Mg2SnSiN4 (Pc) by DFT (PBEsol) -> mean separation ⟨d⟩ between tin and its 4 closest neighbors 2.062 Å
HgZn2S2Se (P3m1), P substituting for Se (next to 4 Hg), 1 in 6 by DFT (r2SCAN) (remark: doubtful: it includes the strain energy of another functional's geometry) -> substitutional energy 0.81 eV